* C3Ti2V2 in C2/m: PBEsol bulk modulus B 218 GPa
* CuP8S32Sn8Tl7 in P1: HSEsol calculated fundamental gap including spin–orbit effects 2.04 eV, ρ_calc 4.46 g cm⁻³, ΔE vs. competing phases 13 meV atom⁻¹